Relaxed structures from a DFT study of the gas-phase insertion SiCl(CH3)3 + SiF2 → CH3SiCl(CH3)SiF2CH3

They can include metastable forms and fragments. Learned potentials proposed many of the starting structures.

A free molecule (3 C, 1 Cl, 2 F, 9 H and 2 Si atoms, singlet), relaxed in ωB97X-D3(BJ):
17
pbc="F F F"
C 1.659 2.221 -0.233
H 1.929 1.924 -1.259
H 1.621 3.321 -0.187
H 2.448 1.865 0.445
Si 0.029 1.495 0.244
F -0.353 2.007 1.718
F -1.107 2.087 -0.729
Si -0.111 -0.832 0.216
C -0.246 -1.494 -1.519
H -1.185 -1.149 -1.982
H -0.243 -2.595 -1.514
H 0.592 -1.151 -2.144
C -1.472 -1.463 1.316
H -2.452 -1.137 0.932
H -1.462 -2.563 1.355
H -1.358 -1.075 2.34
Cl 1.71 -1.459 1.002
